First-principles data

Q: What does PBEsol give for Pt substituting for Ti in α-Ti (P63/mmc) (1 in 36)?
A: The substitution energy is -1.7 eV.

Task: estimate the MACE-MPA-0 (machine-learned potential) result for a Rh-for-Hf substitution (Rh_Hf) in t-hafnium(IV) oxide (1 out of 8).
Answer: substitution energy 9.7 eV

Q: What does r2SCAN give for a Sn-for-Bi substitution (Sn_Bi) in YAuBi2 (#123) (1 out of 16)?
A: The substitution energy is -0.1 eV.

Task: estimate the optPBE-vdW result for a Ga-for-Zn substitution (Ga_Zn) (site 1 of 3) in HgZn2O3 (#43) (1 out of 8) (remark: doubtful: it includes the strain energy of another functional's geometry).
Answer: substitution energy -1.1 eV

Q: What does MS0 give for a Co-for-Ru substitution (Co_Ru) in RuTlF6 (#148) (1 out of 4) (remark: doubtful: it includes the strain energy of another functional's geometry)?
A: The substitution energy is 1.6 eV.

Task: estimate the PBEsol result for an As-for-S substitution (As_S) (next to 4 Cd) in ordered Cd0.8Zn0.2S (#82) (1 out of 15).
Answer: substitution energy 2.5 eV

Q: What does PBEsol give for a S-for-O substitution (S_O) (6-fold site) in BaPbTa2O6 (#65) (1 out of 18)?
A: The substitution energy is 4.0 eV.

Task: estimate the PBEsol result for a Ge-for-Al substitution (Ge_Al) in PtZn2Al (#194) (1 out of 8).
Answer: substitution energy 0.8 eV

Q: What does BEEF-vdW give for a Se-for-As substitution (Se_As) in Sc3AsTe3 (#11) (1 out of 4) (remark: doubtful: it includes the strain energy of another functional's geometry)?
A: The substitution energy is -0.7 eV.

Q: What does PBEsol give for a Sc-for-Ti substitution (Sc_Ti) in Ti4Ir7Si6 (#229) (1 out of 8)?
A: The substitution energy is -1.1 eV.

Q: What does HSE06 give for F substituting for O (4-fold site) in Na4MoN2O2 (P-1) (1 in 8)?
A: The substitution energy is 0.2 eV.

Q: What does HSE06 give for Ga substituting for Al (12-fold site) in Al3C (R-3m) (1 in 21) (remark: doubtful: it includes the strain energy of another functional's geometry)?
A: The substitution energy is -0.1 eV.

Q: What does PBEsol give for an As-for-N substitution (As_N) (site 2 of 8) in ordered In0.625Ga0.25Al0.125N (#156) (1 out of 24)?
A: The substitution energy is 1.8 eV.

Q: What does PBEsol give for a Hg-for-In substitution (Hg_In) (site 1 of 2) in Y3Sc3In2N8 (#6) (1 out of 4)?
A: The substitution energy is 2.7 eV.

Q: What does HSE06 give for V substituting for Ta in Ta2N (P-31m) (1 in 18)?
A: The substitution energy is 0.3 eV.

Task: estimate the r2SCAN result for a Mn-for-vanadium substitution (Mn_V) (12-fold site) in LaVOSe2 (#12) (1 out of 6).
Answer: substitution energy 0.8 eV

Task: estimate the MACE-MPA-0 (machine-learned potential) result for S substituting for Cl in Na3CrCl6 (P-31c) (1 in 24).
Answer: substitution energy 2.4 eV

Q: What does r2SCAN give for a Mn-for-Pd substitution (Mn_Pd) (site 3 of 4) in Pd20Te7 (#148) (1 out of 20)?
A: The substitution energy is -0.2 eV.

Q: What does PBEsol give for a Cr-for-Fe substitution (Cr_Fe) (next to 4 Fe, 2 Pd and 6 Pt) in Fe5Pt4Pd (#10) (1 out of 20) (remark: doubtful)?
A: The substitution energy is -0.1 eV.

Q: What does LDA give for a Sn-for-Ge substitution (Sn_Ge) (site 1 of 2) in La8Ge5Bi (#82) (1 out of 10) (remark: doubtful: it includes the strain energy of another functional's geometry)?
A: The substitution energy is 0.2 eV.

Q: What does PBEsol give for an Y-for-Ir substitution (Y_Ir) in rutile-type iridium(IV) oxide (1 out of 8)?
A: The substitution energy is -5.4 eV.

Q: What does PBEsol give for Be substituting for Si in Hf5Si3 (P63/mcm) (1 in 12)?
A: The substitution energy is 2.0 eV.

Q: What does r2SCAN give for Sb substituting for S (site 3 of 3) in Mg2Pb2S3Se (Pm) (1 in 12)?
A: The substitution energy is 3.1 eV.

Q: What does HSE06 give for P substituting for O (site 4 of 4) in Ba2V5O9 (P4/mmm) (1 in 18)?
A: The substitution energy is 7.0 eV.